First-principles data

2nd TS of Si-Ge scission in SiGe wet etching (etchant HF, water solvent, cluster model Si(GeH$_3$)(OH)$_2$-GeH$_3$), 2 further explicit waters, etchant at 1 mol/L, associative path; at this point: Si-Ge breaks by B3LYP-D4/C-PCM => d(Si–Ge) for the bond to the leaving group 3.283 angstrom, unsigned wavenumber of the imaginary mode 75 cm⁻¹